Simulation summary

When monoclinic K₂ZnHfSeS₃ (space group Cm) is calculated with HSE06, the theoretical VBM–CBM gap is 1.98 eV.